First-principles data

rosiaite-type O6PbSb2 by GLLB-SC -> m_e* 0.46 m_0
BF10PPb [P-62m, No. 189] by PET-MAD-S 1.6 (machine-learned potential) -> formation energy from the elements -2.90 eV/atom
Br3Cl3Cs3Lu [R3m, No. 160], 1 GPa by PBEsol -> mean atomic volume 38.5 Å3/atom
LaSc3B4O12 [R32], on the lattice of LaFe3B4O12 by revTPSS -> calculated minimum direct energy gap 5.030 eV
Mn2PI [P-6m2] by PBE (remark: not the ground state) -> mean atomic volume 20.0 Å3/atom
Co-Pt-Cu compound CoPtCu6 [P-6m2, No. 187], (0001) in-plane biaxial strain of +1.5%, no out-of-plane cell relaxation by PBE -> calculated band gap 0.00 eV
Ag2Ba2CS [P-6m2, No. 187] by PET-MAD-S 1.6 (machine-learned potential) -> bulk modulus B 36 GPa
BaC2O6Zn [R-3m, No. 166] by PBEsol+D3(BJ) -> calculated minimum direct energy gap 3.156 eV